A surface Si atom (bonded to 3 Si, and to O of the adsorbate; 1.6 Å below the adsorbate-free surface's top heavy atom) beside reacted Ti(OMe)4 (turned into C4H13O5Ti (with OH from the slab, on Si)) on Si(100)(2×1) with 0.5 ML OH and 0.5 ML H paired on each dimer, with OH confined to one side of the row (surface coverage 0.85 nm⁻²) was studied in PBEsol ΔSCF on r2SCAN+rVV10 geometries (remark: its lab check passed, but had no case like this; the surface is metastable, as it has a lower form; other products may be lower), where its Si 2p3/2 core-level binding energy (CLBE, from the surface's pre-adsorption vacuum level, aligned to one measured peak) equals 104.69 eV and its Si 2p3/2 chemical shift referenced to the substrate's own Si 2p3/2 line equals 0.98 eV. Within r2SCAN ΔSCF on r2SCAN+rVV10 geometries, a surface Si atom (bonded to 3 Ge, and to C of the adsorbate; 0.4 Å below the adsorbate-free surface's top heavy atom) beside reacted InMe3 (split into CH3In (on Ge and Si), CH3 (on Ge) and CH3 (on Si)) on clean p(2×2)-reconstructed Si$_{0.5}$Ge$_{0.5}$(100) surface with asymmetric dimers (surface coverage 0.82 nm⁻²) (remark: its lab check passed, but had no case like this; one random arrangement of the alloy; other products may be lower) is found to have a Si 2p3/2 core-level binding energy (CLBE, from the surface's pre-adsorption vacuum level, aligned to one measured peak) of 104.33 eV, a Si 2p3/2 chemical shift referenced to the substrate's own Si 2p3/2 line of 0.12 eV, an initial-state contribution to the Si 2p3/2 core-level shift relative to the substrate peak of -0.04 eV and a final-state (screening) contribution to the Si 2p3/2 binding energy shift from the substrate line of 0.16 eV.